DFT results

According to RPBE on rescaled r2SCAN geometries, a nitrogen interstitial (N$_{i}$) in WC (P$\bar{6}$m2, #187) (N takes a site of C and pushes that atom out, under 1 bar of N2, if no compound forms) (remark: not checked against measurements) has a log10 of the solubility in N atoms per host atom (100 °C) of -61.5, a log10 of the solubility in N atoms per host atom (400 °C) of -36.3 and a log10 of the solubility in N atoms per host atom (800 °C) of -24.6.